First-principles data

N dangling bond (backed by three Ga) with added H near the interface of Al2SiO5 on GaN(0001), 1.2 Å into the GaN from interface 2, the N face, (000-1), of GaN against Al2SiO5 by r²SCAN (remark: one site in one model; this method missed its lab check) → d(N-H), q = 0 1.021 Å, harmonic N-H stretch wavenumber, charge state 0 3427 cm^-1, anharmonic N–H stretching frequency, charge state 0 3277 cm^-1, harmonic ν(N-D) at q = 0 2504 cm^-1, anharmonic ν(N-D), q = 0 2423 cm^-1
EtSH adsorbed on Si(110), with one H on each top Si atom, coverage 0.80 per nm², intact by rev-vdW-DF2//r2SCAN+rVV10 (remark: not checked against measurements) → energy of adsorption, negative when adsorption is favorable -0.28 eV
hydrogen transfer to the surface (Si$_3$H$_8$* → SiH$_3$SiHSiH$_3$* + H*) on Si-terminated CoSi$_2$(111) with an initial Si adatom density of 16.1 nm⁻², 1.12 nm² cell by RPBE//rev-vdW-DF2 (remark: not checked against measurements) → ΔE of reaction with adsorbates at infinite separation -0.87 eV
gaseous MoCl4(PMe3)2, name: tetrachlorobis(trimethylphosphine)molybdenum by binary-encounter-Bethe (BEB) theory on Hartree-Fock orbitals with an ωB97M-V threshold (remark: not checked against measurements; its ionization threshold is unsure; Hartree-Fock's electronic state may differ from DFT's) → total electron ionization cross section at 50 eV 38.9 Å², total electron ionization cross section at 70 eV 40.9 Å², total electron ionization cross section at 100 eV 39.4 Å², total electron ionization cross section at 200 eV 30.7 Å², total electron ionization cross section at 500 eV 17.7 Å², total electron ionization cross section at 1000 eV 10.7 Å²
reaction Ru(dmpd)2(g) + 7 HCHO(g) → Ru(s) + 7 C2H2(g) + 7 CO(g) + 11 H2(g), dmpd: 2,4-dimethylpentadienyl by CCSD(T) with measured sublimation enthalpies → change in enthalpy on reaction, ΔH, at 298 K 15.14 eV
amorphous InGaZnO4 of low density (5.24 g/cm³), O atom (bonded to 1 In, 1 Ga and 1 Zn; 3.89 Å from the defect) at interstitial H (charge +1; as a hydroxyl; nearest metals Zn at 2.5 Å, Zn at 2.6 Å, Zn at 2.6 Å, In at 2.7 Å and In at 3.2 Å) by HSE06 on r2SCAN geometries (remark: such values missed their lab check; a learned potential made the glass; includes a lasting rearrangement of the glass) → ¹⁷O C_Q 5.82 MHz
reaction Al(C2H5)(Cp)* → Al(C2H5)* + (Cp)* on Al/Ni-terminated NiAl(110) by r2SCAN+rVV10//rev-vdW-DF2 (remark: this method puts whole depositions too far uphill) → ΔE of reaction with adsorbates at infinite separation -0.34 eV
3C-silicon carbide, vanadium substituting for Si, charge +1, no free-carrier scattering, 1e20 defects/cm³ by HSE06 (partly with r2SCAN force constants) + T-matrix and Boltzmann transport (remark: the same calculation in r2SCAN missed its lab check on dopants that give free carriers; the defect's scattering is probably a little low; from a small supercell, whose images affect the defect strongly) → average phonon-defect scattering rate at 2 THz 0.16 ns⁻¹, average phonon-defect scattering rate at 3 THz 0.88 ns⁻¹, average phonon-defect scattering rate at 4 THz 3.2 ns⁻¹, average phonon-defect scattering rate at 6 THz 36 ns⁻¹, average phonon-defect scattering rate at 8 THz 130 ns⁻¹, average phonon-defect scattering rate at 12 THz 59 ns⁻¹
ferroelectric lithium tantalate, B substituting for Ta by DD-RSH-CAM (remark: this charge state isn't settled) → B–O nearest-neighbour bond length for charge +4 1.37 Å, B dopant offset from the lattice site at q = +4 1.47 Å, B–O nearest-neighbour bond length for charge +3 1.37 Å, B dopant offset from the lattice site at q = +3 1.44 Å, B–O nearest-neighbour bond length for charge -2 1.38 Å, B dopant offset from the lattice site at q = -2 1.11 Å
amorphous In-Ga oxide (In:Ga = 1:1), O atom (bonded to 1 In and 2 Ga; 3.33 Å from the defect) at an O vacancy (charge +2; the missing O was bonded to 2 In and 1 Ga; nearest metals In at 2.1 Å, In at 2.4 Å, Ga at 2.6 Å, Ga at 3.6 Å and In at 3.7 Å) by r²SCAN (remark: such values missed their lab check; a learned potential made the glass; includes a lasting rearrangement of the glass) → ¹⁷O C_Q 6.20 MHz, quadrupolar asymmetry parameter η$_Q$ 0.21
gaseous TaHF3, name: trifluorohydridotantalum by ωB97M-V//ωB97X-D3(BJ) → Ta(5d) character of the hole left by vertical ionisation 74 %, F(2p) character of the hole left by vertical ionisation 10 %, Ta(6s) character of the hole left by vertical ionisation 10 %, weight of the vertical-ionisation hole orbital outside the span of the occupied free-atom shells 5 %, r$_{rms}$ (ionized orbital, vertical ionization) 1.4 Å
cyclo-CH$_2$CH$_2$CH$_2$CHCHCH adsorbed on Ir(211) by rev-vdW-DF2 → sum of net atomic Bader charges over the adsorbate -0.04 e, adsorption-induced work function shift Δφ for a surface area of 1.09 nm² per adsorbate -0.89 eV, top harmonic vibrational frequency of the adsorbed species 3063 cm^-1
RuAl (space group Pm-3m), step along [1-11] on the (110) surface, unreconstructed, one layer high, from the vicinal (5 4 -1) surface with terraces 10.9 Å wide by r2SCAN+rVV10 on rescaled PBEsol geometries (remark: run without spin, though a magnetic state lies lower; such dipoles came out smaller than the few measured ones) → step dipole per period along the edge (positive values lower the work function) 0.086 D
densified SiO$_2$ glass, one Xe atom, at one cell's bottleneck, in a ring of 9 Si and 9 O atoms, centred 1.64 Å from the nearest atom of the undisturbed glass, closest contact Xe to O 2.68 Å by r2SCAN+rVV10 (remark: the glass is a bond-switching model) → hop length 6.3 Å, maximum net host-atom displacement Δr$_{max}$ for the jump 0.8 Å, single-hop migration barrier from the shallower site (coarser settings) 1.91 eV, hopping barrier for that one jump from its deeper minimum, using coarser settings 3.63 eV
free-standing (101) slab of tetragonal (P42/nmc) Hf$_{0.5}$Zr$_{0.5}$O$_2$ with 5 cation layers, indexed on a 3.6 × 3.6 × 5.2 Å cell, Hf and Zr in alternate planes, with 4 × (O replaced by NH) on each face per 45 Å² cell by r2SCAN+rVV10 (remark: not checked against measurements) → surface stress f$_{xx}$ (x along the 7.16 Å cell edge, tensile > 0) 3.43 N/m, surface stress σ$_s$ perpendicular to the 7.16 Å cell vector (negative if compressive) 3.68 N/m, shear surface stress along the 7.16 Å cell edge (absolute value) 0.98 N/m
the gas-phase dissociative ionization e⁻ + GeF(OH) → GeF + OH⁺ + 2 e⁻ by ωB97M-V//ωB97X-D3(BJ) (remark: not checked against measurements) → thermochemical onset at 0 K 17.58 eV
In_4 adsorbed on a 2D h-BN monolayer, unreacted with the surface by GGA-PBEsol (remark: the same calculation in r2SCAN+rVV10 missed its lab check) → energy of the heaped or upright form less the flat-lying form 0.41 eV
N on O's site with added F near the interface of amorphous SiO$_2$ on amorphous InGaZnO$_4$ (model 2), 1.5 Å into the amorphous InGaZnO4 from interface 1 by HSE (remark: one site in one model; this method missed its lab check) → isotropic N-14 hyperfine coupling constant of the atom with the largest spin density, charge state +2 43.6 MHz
wurtzite AlN with Ca on 8.33% of the cation sites and Si on 8.33% of the cation sites, (0001) film at -3% biaxial strain, one quasi-random Al40Ca4Si4N48 cell by r2SCAN+rVV10 (remark: not checked against measurements) → lattice parameter a 3.047 Å, c-axis length 5.130 Å
CH at an sulfur site in freestanding monolayer 2H-MoS$_2$ by dielectric-dependent range-separated hybrid r2SCAN (remark: a charge is only barely stable) → equilibrium charge state at midgap -1 e, highest accessible stable charge state q 1 e, lower limit of the stable charge-state range -1 e
clean Mo(110), ordered monolayer of the sulfonic acid C4H10O3S (R-SO3H → RSO3* + ½ H2, R = butyl), 4.77 molecules per nm², 1 per cell by rev-vdW-DF2 (remark: this kind of calculation missed its lab check; such tilts were far too large) → tail tilt angle θ from the surface normal 40 deg
dissociation of adsorbed CH$_3$CC into CH$_2$CC* and H* on Al-terminated Al$_3$Ti(110) by harmonic transition-state theory on optB88-vdW//rev-vdW-DF2 (remark: the same calculation in rev-vdW-DF2 missed its lab check on barriers) → log10(k$_f$/s⁻¹) at 200 °C 0.4, log10(k$_f$/s⁻¹) at 300 °C 2.6, log10(k$_f$/s⁻¹) at 400 °C 4.1, log10 of the reverse reaction rate per site in s⁻¹ at unit coverages and 300 °C 4.5
intermetallic TaPd (space group P4/nmm, No. 129), r2SCAN structure by HSE06 + Boltzmann transport with a constant mean free path (remark: not checked against measurements) → transverse orbital magnetoresistance ratio averaged over three axes for field times mean free path of 100 T nm 0.59 %, transverse orbital magnetoresistance ratio averaged over three axes for field times mean free path of 1000 T nm 23 %, orbital contribution to the longitudinal magnetoresistance at Bλ = 100 T nm, averaged over x, y and z 0.21 %, orbital contribution to the longitudinal magnetoresistance at Bλ = 1000 T nm, averaged over x, y and z 9.1 %
surface-hydroxylated m-ZrO$_2$(001) (7.5 OH_br/nm²), Cl atom (in Cl3Hf; bonded to Hf, and to Zr of the surface; accepting an H bond from O) of the adsorbed product of the step O-H* + HfCl4 → O-HfCl3* + HCl, coverage 0.93 per nm² by HSE06 ΔSCF on r2SCAN+rVV10 geometries (remark: its lab check passed, but had no case like this; the product may have lower forms) → Cl 2p3/2 core-electron binding energy (CEBE) from the adsorbate-free substrate's vacuum level on a scale anchored to one measured line 204.05 eV